DFT results

compound	theory	remark	log10 of an upper bound on the high-pressure rate constant in s⁻¹ (200 °C)	log10 of an upper bound on the high-pressure rate constant in s⁻¹ (300 °C)	log10 of an upper bound on the high-pressure rate constant in s⁻¹ (400 °C)
gas-phase reaction ZnMe(CF3) → Zn(CF3) + Me	a collision-limit estimate on CCSD(T)//PBE0-D3(BJ)	not checked against measurements	-17.7	-11.5	-7.1